bare Ru(0001), surface Ru atom (bonded to H and 9 Ru, and to As of the adsorbate; 0.1 Å above the adsorbate-free surface's top heavy atom; one of 3 alike) beside reacted AsH3 (split into As (on Ru) and 3 × H (on Ru)), coverage 0.99 per nm²; RPBE ΔSCF on r2SCAN+rVV10 geometries (remark: its lab check passed, but had no case like this; other products may be lower); core-level Ru 3d5/2 binding energy (from the Fermi level, calibrated to one measured line) 279.72 eV; core-level Ru 3d5/2 binding-energy shift (relative to the substrate's own line) -0.28 eV
bare RuAl(110) surface, surface Ru atom (bonded to 6 Al and 4 Ru, and to 2 C of the adsorbate; 0.1 Å above the adsorbate-free surface's top heavy atom) beside intact adsorbed acetylacetone (enol), surface coverage 1.00 nm⁻²; r2SCAN ΔSCF on r2SCAN+rVV10 geometries (remark: its lab check passed, but had no case like this; its calibration, in a metal, may not carry over); core-level Ru 3d5/2 binding energy (from the Fermi level, calibrated to one measured line) 278.88 eV
clean Cu(111) surface, Ru atom (in O3Ru; bonded to 3 O, and to 2 Cu of the surface) of the adsorbed product of the step RuO4 → RuO3* + O*, surface coverage 1.14 nm⁻²; r2SCAN ΔSCF on r2SCAN+rVV10 geometries (remark: its lab check passed, but had no case like this; its calibration, in a metal, may not carry over; the product may have lower forms; less sure for a transition metal in a compound); core-level Ru 3d5/2 binding energy (from the Fermi level, calibrated to one measured line) 281.25 eV
hydroxyl-covered monoclinic HfO2(-111) with OH densities of 2.3 nm⁻² (terminal) and 2.3 nm⁻² (bridging), Ru atom (bonded to 7 C) of intact adsorbed tricarbonyl(2,3-dimethylbutadiene)ruthenium, surface coverage 0.76 nm⁻²; PBEsol ΔSCF on r2SCAN+rVV10 geometries (remark: its lab check passed, but had no case like this; its calibration, in a metal, may not carry over; less sure for a transition metal in a compound); core-level Ru 3d5/2 binding energy (from the vacuum level of the adsorbate-free surface, calibrated to one measured line) 287.22 eV
clean (100) surface of silicon with p(2×2) ordering of buckled dimers, Ru atom (bonded to 9 C, and to Si of the surface) of intact adsorbed RuCp2, surface coverage 0.85 nm⁻²; PBEsol ΔSCF on r2SCAN+rVV10 geometries (remark: its lab check passed, but had no case like this; partly dissociated, with a bond stretched by over 18%; its calibration, in a metal, may not carry over; less sure for a transition metal in a compound); core-level Ru 3d5/2 binding energy (from the vacuum level of the adsorbate-free surface, calibrated to one measured line) 285.62 eV
Mo(110), with half a layer of O in threefold hollows (2×1), Ru atom (bonded to 4 O) of intact adsorbed RuO4, coverage 0.89 per nm²; RPBE ΔSCF on r2SCAN+rVV10 geometries (remark: its lab check passed, but had no case like this; partly dissociated, with a bond stretched by over 18%; its calibration, in a metal, may not carry over; at best metastable, as a reacted form is lower; a bond of the surface opens; less sure for a transition metal in a compound); core-level Ru 3d5/2 binding energy (from the Fermi level, calibrated to one measured line) 281.05 eV
Ir(111), with a quarter layer of O in fcc hollows (2×2), Ru atom (in C10H9Ru; bonded to 10 C) of the adsorbed product of the step RuCp2 → C10H9Ru* + H* (RuCp2 dissociates at a C-H bond of a ring), coverage 0.98 per nm²; RPBE ΔSCF on r2SCAN+rVV10 geometries (remark: its lab check passed, but had no case like this; its calibration, in a metal, may not carry over; the product may have lower forms; less sure for a transition metal in a compound); core-level Ru 3d5/2 binding energy (from the Fermi level, calibrated to one measured line) 279.92 eV
gaseous (2,4-dimethylpentadienyl)(ethylcyclopentadienyl)ruthenium (Ru(EtCp)(dmpd)), Ru atom (bonded to 10 C), free gas-phase molecule; r2SCAN ΔSCF on r2SCAN+rVV10 geometries (remark: its lab check passed, but lacked some of these elements; its calibration, in a metal, may not carry over; less sure for a transition metal in a compound); core-level Ru 3d5/2 binding energy (from the vacuum level, calibrated to one measured line) 285.61 eV